Computed values

1. surface reaction Mo((CH3)3CN)2(N(CH3)2)2* -> Mo((CH3)3CN)2(CH3NCH2)(N(CH3)2)* + H* on NH/Mo(321) at 9.0 NH per nm², surface cell area 1.67 nm²: RPBE//rev-vdW-DF2 (remark: the layer rearranges into a higher form than its reference, and a lower one may exist; the search may have missed a lower arrangement of the layer; any barrier to entering the layer is left out) energy of the transition state relative to the gas-phase reactant 1.39 eV
2. reaction Ir(acac)(CO)2* → Ir(acac)(CO)* + CO* on Ir(211) precovered with 7.7 CO per nm², 1.82 nm² cell, acac: acetylacetonate: RPBE//rev-vdW-DF2 energy of the transition state relative to the gas-phase reactant 2.07 eV, energy of the transition state less that on the clean surface, both relative to the gas 4.06 eV
3. the reaction Rh(EtCp)(cod)* → Rh(cyclo[CH2CH2CHCHCH2CHCHCH])(EtCp)* + H* on Rh(211), cod: 1,5-cyclooctadiene: optB88-vdW//rev-vdW-DF2 (remark: the same calculation in rev-vdW-DF2 missed its lab check) energy of the transition state relative to the gas-phase reactant -2.62 eV
4. reaction Ru(tmm)(CO)3* → Ru(tmm)(CO)2* + CO* on Al-terminated RuAl(100) precovered with 6.2 CH3 per nm², 1.61 nm² cell, tmm: trimethylenemethane: RPBE//rev-vdW-DF2 (remark: DFT didn't follow the whole path) energy of the transition state relative to the gas-phase reactant 3.92 eV, energy of the transition state less that on the clean surface, both relative to the gas 3.42 eV
5. reaction Co(CH2CHCH2)(CO)3* → Co(CO)3* + CH2CHCH2* on Co/Si-terminated CoSi(100) precovered with 2.6 CH2CHCH2 per nm², surface cell area 1.56 nm²: rev-vdW-DF2 (remark: this method missed its lab check on clean surfaces' barriers; any barrier to entering the layer is left out) energy of the transition state relative to the gas-phase reactant -0.37 eV
6. reaction Ru(C6H6)(chd)* → Ru(chd)* + C6H6* on Ru(10-15) precovered with 5.9 O per nm², 1.69 nm² cell, chd: 1,3-cyclohexadiene: rev-vdW-DF2 (remark: this method missed its lab check on clean surfaces' barriers; the layer rearranges into a higher form than its reference, and a lower one may exist; the search may have missed a lower arrangement of the layer) energy of the transition state relative to the gas-phase reactant -2.93 eV
7. splitting of surface-bound SiCl2 into adsorbed SiCl and one chlorine adatom on the silicon-terminated (110) face of Mo3Si precovered with 11.8 oxygen atoms per square nanometer, surface cell area 1.35 nm²: r2SCAN+rVV10//rev-vdW-DF2 (remark: the same calculation in rev-vdW-DF2 missed its lab check on clean surfaces' barriers; the layer has a lower arrangement that the search missed; the saddle has no imaginary mode on a rigid slab; the surface itself rearranges; the layer rearranges into a higher form than its reference, and a lower one may exist; any barrier to entering the layer is left out) energy of the transition state relative to the gas-phase reactant -1.76 eV
8. reaction AlH(CH3)2* → AlH(CH3)* + CH3* on Al/Ni-terminated NiAl(110) precovered with 3.0 (EtCp) per nm², surface cell area 1.64 nm²: r2SCAN+rVV10//rev-vdW-DF2 (remark: the same calculation in rev-vdW-DF2 missed its lab check on clean surfaces' barriers; the saddle has no imaginary mode on a rigid slab; any barrier to entering the layer is left out) energy of the transition state relative to the gas-phase reactant -1.09 eV
9. C54-TiSi2(111) surface step SiH2I2(a) → SiHI2(a) + H(a) (Si-terminated, 3.7 N(CH3)2/nm² preadsorbed), surface cell area 1.36 nm²: r2SCAN+rVV10//rev-vdW-DF2 (remark: the same calculation in rev-vdW-DF2 missed its lab check on clean surfaces' barriers) energy of the transition state relative to the gas-phase reactant 0.66 eV
10. surface step IrCl(CO)3(ads) → IrCl(CO)2(ads) + CO(ads) on Al/Ir-terminated IrAl(110) with a preadsorbed H coverage of 7.8 nm⁻², surface cell area 1.02 nm²: r2SCAN+rVV10//rev-vdW-DF2 (remark: the same calculation in rev-vdW-DF2 missed its lab check on clean surfaces' barriers; the layer rearranges into a higher form than its reference, and a lower one may exist; further bonds break past the saddle) energy of the transition state relative to the gas-phase reactant -3.17 eV, energy of the transition state less that on the clean surface, both relative to the gas 0.17 eV
11. reaction Ni(dmap)2* → Ni(dmap)* + dmap* on Ni/Si-terminated NiSi(111) precovered with 2.6 N(CH3)2 per nm², 1.54 nm² cell, dmap: 1-dimethylamino-2-propoxide: optB88-vdW//rev-vdW-DF2 (remark: the same calculation in rev-vdW-DF2 missed its lab check on clean surfaces' barriers; the layer rearranges into a higher form than its reference, and a lower one may exist; any barrier to entering the layer is left out) energy of the transition state relative to the gas-phase reactant -2.78 eV
12. decomposition of adsorbed SiH3Cl to adsorbed SiH3 and adsorbed Cl on silicon-terminated tetragonal WSi2(112) with 8.0 preadsorbed chlorine atoms per square nanometer, surface cell area 1.24 nm²: rev-vdW-DF2 (remark: this method missed its lab check on clean surfaces' barriers; the layer has a lower arrangement that the search missed; the surface itself rearranges; may include a further rebuilding of the surface) energy of the transition state relative to the gas-phase reactant 1.78 eV, energy of the transition state less that on the clean surface, both relative to the gas 1.85 eV
13. reaction Cu(hfac)(cod)* → Cu(hfac)* + cod* on Al-terminated θ-CuAl2(001) precovered with 15.9 Al per nm², 1.83 nm² cell, cod: 1,5-cyclooctadiene, hfac: hexafluoroacetylacetonate: rev-vdW-DF2 (remark: this method missed its lab check on clean surfaces' barriers; the saddle has no imaginary mode on a rigid slab; the surface itself rearranges) energy of the transition state relative to the gas-phase reactant -2.36 eV
14. reaction Mo(PF3)6* → Mo(PF3)5* + PF3* on Si-terminated tetragonal MoSi2(112) precovered with 1.8 PF3 per nm², surface cell area 1.65 nm²: r2SCAN+rVV10//rev-vdW-DF2 (remark: the same calculation in rev-vdW-DF2 missed its lab check on clean surfaces' barriers; counts from the reactant's rearranged layer) energy of the transition state relative to the gas-phase reactant 0.49 eV, energy of the transition state less that on the clean surface, both relative to the gas -0.34 eV
15. the reaction Si2Cl6* → 2 SiCl3* on Si-terminated TaSi2(10-12) precovered with 7.9 Cl per nm², 1.53 nm² cell: RPBE//rev-vdW-DF2 (remark: the barrier may be too high, as the path starts above the reactants' lowest state; the surface itself rearranges; counts from the reactant's rearranged layer; the top may be too high, as its layer is in a higher form than the reactant's; may include a further rebuilding of the surface; DFT didn't follow the whole path) energy of the transition state relative to the gas-phase reactant 4.82 eV, energy of the transition state less that on the clean surface, both relative to the gas 3.15 eV